{"compound": "CO4Si", "space_group": "#109", "system": "under uniaxial strain of -2.4% in the [110] direction", "method": "r²SCAN", "mean transverse strain [%]": 0.981}
{"compound": "N8Si3Zr3", "space_group": "#146", "system": "under uniaxial strain of +0.8% in the [0001] direction", "method": "GGA-PBE", "mean transverse strain [%]": -0.235}
{"compound": "magnesium zinc oxide (MgZnO2)", "space_group": "#166", "system": "under uniaxial strain of -1% in the [0001] direction", "method": "GGA-PBEsol", "mean transverse strain [%]": 0.245}
{"compound": "MoSe3TaTe", "space_group": "#156", "system": "under uniaxial strain of -1% in the [1-100] direction", "method": "rev-vdW-DF2", "mean transverse strain [%]": 0.222}